Computed values

A (010) slab of SnSi₃CGe₃ [Amm2] (20.6 Å film) was studied in LDA (remark: doubtful: the cells may differ in a second way, such as a distortion that only some of them made, so their differences needn't come from the stated change), where its density of states within about 0.2 eV of the Fermi level equals 0.266 states/eV per atom.

Within TASK, ThIrSi₃ [I4mm] is found to have a density of states within about 0.2 eV of the Fermi level of 0.319 states/eV per atom.

Mg2CuAl [P63/mmc] was studied in HSE06, where its density of states within about 0.2 eV of the Fermi level equals 0.230 states/eV per atom.

A thin (110)-oriented layer of Co₂Pt (about 7 Å thick ({100} on the underlying cubic axes), with Fe for the outermost Co) was studied in PBEsol+SOC, where its density of states within about 0.2 eV of the Fermi level equals 1.173 states/eV per atom, its largest spin moment on one atom equals 2.833 μB and its largest orbital moment on one atom, in size equals 0.096 μB.

A (100) slab of LaAuInGa₂ [Imm2] (8.7 Å film) was studied in N12, where its density of states within about 0.2 eV of the Fermi level equals 0.645 states/eV per atom.

A (11-20) slab of V₂Ru₃Ge₂ [R3m] (10.4 Å film) was studied in PBEsol, where its density of states within about 0.2 eV of the Fermi level equals 0.612 states/eV per atom.

YPt₂Ge₂ [P4/nmm] was studied in LDA, where its density of states within about 0.2 eV of the Fermi level equals 0.532 states/eV per atom.

A (110) slab of Ba₂SrCa [P4mm] (10.1 Å film) was studied in r²SCAN+D3(BJ)-ATM+SOC, where its density of states within about 0.2 eV of the Fermi level equals 1.385 states/eV per atom.

A (110) slab of CoPt₂Ni [Pmm2] (4.3 Å film) was studied in HSE06 (remark: doubtful: the cells may be in different spin or electronic states, so their differences needn't come from the stated change), where its density of states within about 0.2 eV of the Fermi level equals 0.285 states/eV per atom, its spin polarisation near the Fermi level equals 1.70 % and its largest spin moment on one atom equals 2.454 μB.

A (11-20) film of WTi2VC4 (about 8 Å thick, with Nb for the outermost Ti) was studied in LDA, where its density of states within about 0.2 eV of the Fermi level equals 0.510 states/eV per atom.

An atomically thin sheet of Fe₂Ga₂S₅ [P6₃/mmc] (2 layers) was studied in LDA (remark: not the ground state; doubtful: the cells may differ in a second way, such as a distortion that only some of them made, so their differences needn't come from the stated change), where its density of states within about 0.2 eV of the Fermi level equals 0.956 states/eV per atom.

A (11-20) slab of MgYRh₄Sb₂ [R-3m] (8.9 Å film) was studied in r2SCAN, where its density of states within about 0.2 eV of the Fermi level equals 0.512 states/eV per atom.

A (010) slab of HfRhAl [Pnma] (8.5 Å film) was studied in PBEsol, where its density of states within about 0.2 eV of the Fermi level equals 0.599 states/eV per atom.

Within PBEsol, the (100) surface of Ag3Cu4 [I4/mmm] (7.1 Å film) is found to have a density of states within about 0.2 eV of the Fermi level of 0.326 states/eV per atom.

Within r2SCAN, the (001) surface of TiNi4P2 [P42/mnm] (7.0 Å film) is found to have a density of states within about 0.2 eV of the Fermi level of 0.817 states/eV per atom.

Within PBEsol, a (010) slab of Hf₂WTiO₈ [Cmm2] (10.1 Å film) is found to have a density of states within about 0.2 eV of the Fermi level of 0.347 states/eV per atom, a spin polarisation near the Fermi level of 57.06 % and a largest spin moment on one atom of 0.462 μB.